Calculated properties

| Formula | Space group | System | Theory | Remark | Substitution energy [eV] |
|---|---|---|---|---|---|
| ordered Mg0.2Hg0.8Te | F222, No. 22 | In_Hg center (site 1 of 2), substituted fraction x = 1/12 | LDA | doubtful: it includes the strain energy of another functional's geometry | 0.17 |
| pyrite-type platinum diantimonide | Pa-3, No. 205 | Ga_Pt center, substituted fraction x = 1/8 | PBE | - | 1.84 |
| ordered AlP0.25As0.75 | Amm2, No. 38 | Hg_Al center (next to 2 As and 2 P), substituted fraction x = 1/32 | r2SCAN | - | 2.43 |
| In3Ga2As2Sb3 | Cm, No. 8 | Se_As center (next to 3 Ga and 1 In), substituted fraction x = 1/6 | PBEsol | doubtful | -0.21 |
| cubic strontium titanate | - | Rb_Sr center, substituted fraction x = 1/8 | PBE | doubtful | 4.78 |
| MgSnSSe | R3m, No. 160 | Al_Mg center, substituted fraction x = 1/7 | PBE | doubtful: it includes the strain energy of another functional's geometry | 1.55 |
| B1 hafnium nitride | - | Nb_Hf center, substituted fraction x = 1/27 | PET-MAD-S 1.6 (machine-learned potential) | - | 1.15 |
| zinc blende indium arsenide | - | Se_As center, substituted fraction x = 1/16 | PBE+D3(BJ) | doubtful: it includes the strain energy of another functional's geometry | -0.05 |
| InGa3Te2Se2 | P3m1, No. 156 | Sn_Ga center (next to 1 Ga and 3 Se), substituted fraction x = 1/12 | PBE+D3(BJ) | doubtful | 0.93 |
| W2MoSi6 | C222 | V substituting for Mo, 1 in 4 | PBEsol | - | -0.25 |
| Al2Cu | P-3m1, No. 164 | Ag_Cu center, +2% (0001) biaxial strain ({111} of the parent cubic lattice), 1 out of 9 replaced | PBE+rVV10L | doubtful: it includes the strain energy of another functional's geometry | 0.26 |
| Hf4CoIr3Sb4 | P-43m, No. 215 | Te_Sb center, substituted fraction x = 1/8 | rev-vdW-DF2 | doubtful: it includes the strain energy of another functional's geometry | 1.31 |
| molybdenum sulfide selenide | P-3m1, No. 164 | As_S center (site 1 of 2), substituted fraction x = 1/12 | SCAN | doubtful: it includes the strain energy of another functional's geometry | 1.85 |
| Sn3CGe2 | P3m1, No. 156 | Sb_Sn center (next to 4 Ge), substituted fraction x = 1/12 | PBE | - | 0.23 |
| In2Ga2SSe3 | P3m1 | Pb substituting for Ga (next to 1 In and 3 Se), under +1% of biaxial strain in the (0001) plane (on the ordered crystal's own axes), 1 in 8 | PET-OMat-S+D3(BJ) (machine-learned potential) | - | 1.17 |
| tetragonal tungsten disilicide | I4/mmm, No. 139 | Sn_Si center, substituted fraction x = 1/18 | rSCAN | doubtful: it includes the strain energy of another functional's geometry | 2.29 |